Computed values

crystal & symmetry & method & mean atomic volume [Å3/atom] \\
\hline
W3Ir & Pm-3n & LAK & 15.7 \\
AgPt2Mo & P4/mmm, no. 123 & r²SCAN+SOC & 15.7 \\
BaSrCa2Sb2O & Imm2 & MACE-MPA-0 (machine-learned potential) & 30.0 \\
NbTiGe2Si2 & C2, no. 5 & r2SCAN & 15.1 \\